Fe2Co in P-3m1, -1.5% biaxial strain in the (0001) plane by PBEsol → net magnetization 2.26 Bohr magnetons per atom
hexagonal Mn-In compound MnIn in P6/mmm by r2SCAN+rVV10 → net magnetization 1.83 Bohr magnetons per atom
cubic calcium iron tungsten oxide Ca<sub>2</sub>FeWO<sub>6</sub> in Fm-3m by r²SCAN → net magnetization 0.40 Bohr magnetons per atom
tetragonal manganese aluminum in P4/mmm, at 15 GPa by rVV10 → net magnetization 0.89 Bohr magnetons per atom